Simulation summary

mBEEF predicts that GaAl4N2P3 (I-4m2, tetragonal) has a conduction-band effective mass of 0.16 m_0.
GAM predicts that InSbSe (Pm, monoclinic) has a conduction-band effective mass of 0.36 m_0.